DFT results

We ran r2SCAN meta-GGA on a Si dangling bond (backed by two Si and one Ge) with N in place of the Si near the interface of SiO2 on Si0.5Ge0.5(001) strained to Si (within Si0.5Ge0.5, 0.8 Å from interface no. 2) (remark: one site in one model; not checked against measurements) and found that its passivation reaction energy (negative if exothermic) exchanging atoms with N2 molecules and Si (Fermi level at mid-gap of Si0.5Ge0.5) is -0.26 eV.